formula  symmetry  theory  electron effective mass m* [m_0]
DyErSe₂Br₂  Pmm2  r²SCAN+rVV10  0.94
MnPaSeS₂  P2₁/m  DFT-r2SCAN  14.00
Ca₄Nb₂O₉  P1̄  DFT-r2SCAN  1.40
NaCo₂F₆  C2/m  r²SCAN+U  16.00
CuGa₅Te₈  P4̄2m  r²SCAN+rVV10  0.33
CsMgNiCl₆  C2  r²SCAN+U+rVV10  6.40
Np3Se5  Pnma  DFT-r2SCAN  13.00
Cs2BaSn2Se4  C2/m  r²SCAN+rVV10  0.36